Simulation summary

When SiBr adsorbed on Si-terminated NbSi2(10-12) is calculated with RPBE//rev-vdW-DF2 (remark: the same calculation in rev-vdW-DF2 missed its lab check), the ΔE_form with SiH4, HBr and H2 gases as the energy reference is -1.21 eV.
When [Cu(H2O)4]⁺(aq) + C2H2N3⁻(aq) ⇌ [Cu(C2H2N3)(H2O)2](aq) + 2 H2O (ligand, in any protonation state: 1,2,3-triazole) is calculated with r²SCAN-D4/SMD//B3LYP-D4 with 12 explicit outer waters (remark: the same calculation in ωB97M-V/SMD missed its lab check; the method's mean absolute error on like measurements is 1.9 log units), the common logarithm of the equilibrium binding constant at 25 °C is 10.8.
When the elementary step CH3C(O)CHC(CH2)O* + * → CH3CCHC(CH2)O* + O* on Mo(321) is calculated with harmonic transition-state theory on RPBE//rev-vdW-DF2, the log10 of the forward rate constant in s⁻¹ at 200 °C is 1.2, the log10 of the forward rate constant in s⁻¹ at 300 °C is 3.2, the log10 of the forward rate constant in s⁻¹ at 400 °C is 4.7 and the log10 of the reverse rate constant in s⁻¹ at 300 °C, per site at unit coverages is -8.1.
We ran PBEsol + Boltzmann transport with a constant mean free path on Tl3Lu5 [P63/mcm, hexagonal] (r2SCAN-optimized geometry) (remark: the same calculation in r2SCAN missed its lab check; the mean Hall coefficient's sign depends on the scattering that is assumed) and found that its ordinary low-field Hall coefficient R_H for B ∥ a at 295 K (negative for electrons) is 1.95 ×10⁻¹⁰ m³/C, its ordinary weak-field Hall coefficient at 295 K with the field along the c axis (negative for electron-like carriers) is -1.58 ×10⁻¹⁰ m³/C and its direction-averaged initial slope dρ_H/dB of the ordinary Hall resistivity at 295 K (negative if electron-like) is 0.772 ×10⁻¹⁰ m³/C.
When Y-substituted Ga0.75Sc0.25N in the zinc blende structure, with an Y cation site fraction of 2.08% (no applied stress, one SQS realization with cell contents Ga35Sc12YN48) is calculated with PBEsol (remark: not checked against measurements), the relative energy (wurtzite phase = 0) is 53.0 meV per formula unit.
We ran HSE06 on Cu on Zr's site in free-standing monolayer 1T-ZrS2 (remark: such sites, shapes and spins missed their lab check) and found that its net spin polarization N_↑ − N_↓ in the 0 charge state is 1 μ_B, its nearest-neighbour Cu–S distance in charge state 0 is 2.22 Å, its Bader charge on Cu (q = 0) is 0.68 e, its net spin polarization N_↑ − N_↓ in the -1 charge state is 0.0 μ_B, its nearest-neighbour Cu–S distance in charge state -1 is 2.28 Å and its Bader charge on Cu (q = -1) is 0.46 e.
When the etch step (*O)2SiF2 + HF(g) → (*O)SiF3 + *OH (HF breaking the Si-O back bond; once the site has reacted with 1 HF) on amorphous SiO2 with 4.1 OH per nm² (at a site where one Si atom starts bonded to F at 1.57, F at 1.57, O at 1.61, O at 1.61 Å, 1.45 nm² cell) is calculated with HSE06-D3(BJ)//r²SCAN+rVV10 (remark: not checked against measurements; one patch of a glass that a learned potential made; one site of one small amorphous model; the surface is metastable, as it has a lower form), the adsorption energy before reaction (negative if bound) is -0.68 eV, the reaction energy referenced to the separated reactants is -0.50 eV and the reaction energy relative to the separated reactants, at the most favorable site found is -0.56 eV.
We ran r²SCAN+rVV10 on the ligand transfer F* + SOCl2 → Cl* + SOFCl, which hands Cl to a top In atom (originally bonded to 3 O and 3 F) on fluorinated In2O3(111) surface of the bixbyite phase at a F coverage of 3.4 nm⁻² (1.78 nm² surface cell) and found that its chlorine-indium distance in the transition-state geometry, for the bond that forms is 2.50 Å, its sulfur-fluorine distance in the transition-state geometry, for the bond that forms is 1.94 Å, its S-Cl separation at the saddle point (bond broken in the reaction) is 2.81 Å and its lower bound on the imaginary frequency of the transition state is 54 cm-1.